Simulation summary

compound	symmetry	system	method	result
hafnium titanate (HfTiO$_4$)	No. 13	vacant Ti site (Va$_{Ti}$)	r2SCAN with HSE06 band edges	(+/0) charge transition level above the VBM 1.29 eV; donor ionization energy (+/0) 3.54 eV; (0/4-) charge transition level above the VBM 2.09 eV; (0/4-) charge transition level below the CBM 2.74 eV
low-temperature germanium disulphide	No. 43	Cl incorporated on the S sublattice (Cl$_{S}$), 16b position, fractional coordinates 0.09, 0.27, 0.41	r2SCAN+rVV10 with HSE06 band edges	(+/0) charge transition level above the VBM 1.86 eV; donor ionization energy (+/0) 1.66 eV; acceptor ionization energy (0/-) 2.24 eV; (0/-) charge transition level below the CBM 1.28 eV